Computed values

Calculations on PbTiO3 (PTO) in R3m (-1% uniaxial strain along [0001]) with GW (G0W0 from PBE) yield a theoretical Eg of 3.57 eV.

Calculations on Ti2GeO6 in C222 with SevenNet-l3i5 (machine-learned potential) yield a heat of formation of -2.55 eV atom⁻¹.

With r²SCAN+rVV10, we obtain for YAlAs2 in P4/mmm (on the lattice of ScAlAs2) (remark: doubtful) a density of states within about 0.2 eV of the Fermi energy of 0.175 states/eV per atom.

With PBE+D3(BJ), we obtain for Mo2Se3Te in P3m1 (-2.4% biaxial strain in the (0001) plane) a strain energy per atom of 16.44 meV/atom and a mean biaxial stress (tension positive) of -5.377 GPa.

With GGA-PBEsol, we obtain for Si2As3PO14 in P1 (-1% biaxial strain in the (001) plane) a longest Si bond length in the first coordination shell of 1.824 Å and an ε⊥ (normal to the (001) plane) of 0.688 %.

Calculations on InScZnO4 in R3m (+0.8% biaxial strain in the (11-20) plane) with GGA-PBEsol yield a direction-averaged hole mass mh (harmonic mean) of 1.844 m_0, a strain energy per atom of 0.964 meV/atom and a mean biaxial stress (tension positive) of 1.674 GPa.

With WC, we obtain for YInN2 in R-3m a theoretical Eg^dir of 1.911 eV.

Calculations on GaAl2B3N6 in P3m1 with GGA-PBEsol yield a static dielectric constant ε0 of 10.2.

With GGA-PBE, we obtain for Nb3Si3C5 in Cm a density of states within about 0.4 eV of the Fermi energy of 0.192 states/eV per atom.

With PET-OMat-S (machine-learned potential), we obtain for HfTi2NiSi4 in Pm (+1.5% biaxial strain in the (100) plane, other dimensions held) a strain energy per atom of 5.673 meV/atom and a mean biaxial stress (tension positive) of 3.792 GPa.

With rVV10, we obtain for GeBiSb3S7 in P3m1 (at 2 GPa) a length of lattice vector a of 3.946 Å, a lattice parameter c of 21.14 Å, a ρ_calc of 5.075 g/cm3, a mean distance to the closest neighbouring atom of 2.732 Å, a minimum first-shell distance around Sb of 2.690 Å and a longest Sb bond length in the first coordination shell of 2.929 Å.

Calculations on ScInN2 in P3m1 (on the lattice of ScGaN2) with GW (G0W0 from PBE) yield a theoretical Eg^dir of 2.654 eV.

With GGA-PBE, we obtain for In4AlP5 in R3m (-1% biaxial strain in the (0001) plane) an atomic volume of 24.8 Å^3/atom.

With GGA-PBE, we obtain for Cd2BeS2Se in P3m1 a bulk modulus of 56 GPa.

Calculations on NbP in I41md with GGA-PBE yield an atomic volume of 16.0 Å^3/atom.

With PET-OMAD-S+D3(BJ) (machine-learned potential), we obtain for In2AlAs3 in C222 a Voigt–Reuss–Hill shear modulus of 26.55 GPa, an isotropic Young's modulus in the Voigt–Reuss–Hill (VRH) scheme of 69.79 GPa, an ω_max(Γ) of the simulation cell of 346.2 cm^-1 and a relative energy E_rel (reference: I-4m2 ordering) of -3.694 meV/atom.

With r²SCAN, we obtain for rock-salt AgCl in Fm-3m (+2.4% biaxial strain in the (111) plane, other dimensions held) a minimum optical phonon frequency ω_min at the Γ point (imaginary modes negative) of 98.08 cm^-1.

With GGA-PBE, we obtain for Au2InSb in P21/m (on the lattice of Ni2InSb) a mean distance to the closest neighbouring atom of 2.637 Å and an average Au-site bond length (7 nearest neighbors) of 2.712 Å.

With GGA-PBEsol, we obtain for NbAlP2 in P3m1 (at 12 GPa) an atomic volume of 16.3 Å^3/atom.

With PBE+D4, we obtain for KLiSe in P4/nmm (+0.8% uniaxial strain along [100]) a static dielectric constant ε0 of 8.4.

With r²SCAN, we obtain for Fe3CoB4 in Pm (+1% uniaxial strain along [001]) an atomic volume of 8.0 Å^3/atom.

With GGA-PBEsol, we obtain for Ga2Si2O7 in Fd-3m (at 6 GPa) (remark: without LO-TO splitting) an ω_max(Γ) of 954 cm^-1.

Calculations on Ge3Si3N8 in R-3m (-1.2% uniaxial strain along [0001]) with GGA-PBE yield a theoretical Eg of 2.73 eV.

Calculations on Ge2HfZrO6 in R3m (at 6 GPa) with HSE06@PBE yield a theoretical Eg of 4.80 eV.